At the HSE06 + SOC level, electron carriers in W2SeS3 [#6] shows a thermopower S with 1e+18 carriers/cm³ at 300 K of -495 μV/K, a thermopower S with 1e+19 carriers/cm³ at 300 K of -302 μV/K, a thermopower S with 1e+20 carriers/cm³ at 300 K of -136 μV/K and a thermopower S with 1e+21 carriers/cm³ at 300 K of -63 μV/K.

According to r2SCAN + SOC, electron carriers in BaBi4O6Br2 [#139] (remark: The undoped crystal's own electrons and holes change the coefficient by 10 μV/K or more up to 10²⁰ per cm³ at 300 K, up to 10²⁰ at 600 K and up to 10²⁰ at 900 K, and the second set's often at heavier doping and lower temperature too. Those values hang on the overlap, and on giving electrons and holes the same relaxation time. r2SCAN can close a real gap. HSE06 gives these bands a gap of 0.05 eV) has a thermopower S with 1e+18 carriers/cm³ at 300 K of -2 μV/K, a thermopower S with 1e+19 carriers/cm³ at 300 K of -2 μV/K, a thermopower S with 1e+20 carriers/cm³ at 300 K of -4 μV/K and a thermopower S with 1e+21 carriers/cm³ at 300 K of -10 μV/K.

According to r2SCAN + SOC, electron carriers in Ca6Sn2NF [#225] (remark: The undoped crystal's own electrons and holes change the coefficient by 10 μV/K or more up to 10¹⁸ per cm³ at 600 K and up to 10¹⁹ at 900 K, and the second set's often at heavier doping and lower temperature too. Those values hang on the gap, and on giving electrons and holes the same relaxation time. r2SCAN usually makes a gap too narrow. HSE06 gives these bands a gap of 0.51 eV) has a thermopower S with 1e+18 carriers/cm³ at 300 K of -335 μV/K, a thermopower S with 1e+19 carriers/cm³ at 300 K of -159 μV/K and a thermopower S with 1e+20 carriers/cm³ at 300 K of -56 μV/K.

According to HSE06 + SOC, electron carriers in BaCaGe [#62] has a thermopower S with 1e+18 carriers/cm³ at 300 K of -370 μV/K, a thermopower S with 1e+19 carriers/cm³ at 300 K of -182 μV/K, a thermopower S with 1e+20 carriers/cm³ at 300 K of -58 μV/K and a thermopower S with 1e+21 carriers/cm³ at 300 K of -26 μV/K.

According to r2SCAN + SOC, electron carriers in Mg2ZnSe2S [#36] has a thermopower S with 1e+18 carriers/cm³ at 300 K of -297 μV/K, a thermopower S with 1e+19 carriers/cm³ at 300 K of -123 μV/K and a thermopower S with 1e+20 carriers/cm³ at 300 K of -32 μV/K.

At the HSE06 + SOC level, electron carriers in GeSb4S7 [#11] shows a thermopower S with 1e+18 carriers/cm³ at 300 K of -448 μV/K, a thermopower S with 1e+19 carriers/cm³ at 300 K of -257 μV/K, a thermopower S with 1e+20 carriers/cm³ at 300 K of -94 μV/K and a thermopower S with 1e+21 carriers/cm³ at 300 K of -27 μV/K.

According to HSE06 hybrid DFT, mobile holes (h⁺) in ErAgSi [#189] has a thermopower S with 1e+18 carriers/cm³ at 300 K of -18 μV/K, a thermopower S with 1e+19 carriers/cm³ at 300 K of -18 μV/K, a thermopower S with 1e+20 carriers/cm³ at 300 K of -16 μV/K and a thermopower S with 1e+21 carriers/cm³ at 300 K of 36 μV/K.

At the HSE06 + SOC level, electron carriers in PbZrO3 [#148] shows a thermopower S with 1e+18 carriers/cm³ at 300 K of -683 μV/K, a thermopower S with 1e+19 carriers/cm³ at 300 K of -484 μV/K, a thermopower S with 1e+20 carriers/cm³ at 300 K of -288 μV/K and a thermopower S with 1e+21 carriers/cm³ at 300 K of -106 μV/K.

At the HSE06 + SOC level, electron carriers in LaYO3 [#74] shows a thermopower S with 1e+18 carriers/cm³ at 300 K of -460 μV/K, a thermopower S with 1e+19 carriers/cm³ at 300 K of -266 μV/K, a thermopower S with 1e+20 carriers/cm³ at 300 K of -106 μV/K and a thermopower S with 1e+21 carriers/cm³ at 300 K of -36 μV/K.

At the r2SCAN + SOC level, electrons in NiAs-type MgSe [P63/mmc] shows a thermopower S with 1e+18 carriers/cm³ at 300 K of -429 μV/K, a thermopower S with 1e+19 carriers/cm³ at 300 K of -237 μV/K, a thermopower S with 1e+20 carriers/cm³ at 300 K of -87 μV/K and a thermopower S with 1e+21 carriers/cm³ at 300 K of -47 μV/K.

According to HSE06 + SOC, mobile holes (h⁺) in TeSeO [#11] has a thermopower S with 1e+18 carriers/cm³ at 300 K of 500 μV/K, a thermopower S with 1e+19 carriers/cm³ at 300 K of 304 μV/K, a thermopower S with 1e+20 carriers/cm³ at 300 K of 133 μV/K and a thermopower S with 1e+21 carriers/cm³ at 300 K of 42 μV/K.

According to r2SCAN + SOC, mobile holes (h⁺) in TaPtAl [#216] (remark: The undoped crystal's own electrons and holes change the coefficient by 10 μV/K or more up to 10¹⁸ per cm³ at 600 K and up to 10¹⁹ at 900 K, and the second set's often at heavier doping and lower temperature too. Those values hang on the gap, and on giving electrons and holes the same relaxation time. HSE06 gives these bands a gap of 1.12 eV) has a thermopower S with 1e+18 carriers/cm³ at 300 K of 568 μV/K, a thermopower S with 1e+19 carriers/cm³ at 300 K of 370 μV/K, a thermopower S with 1e+20 carriers/cm³ at 300 K of 184 μV/K and a thermopower S with 1e+21 carriers/cm³ at 300 K of 44 μV/K.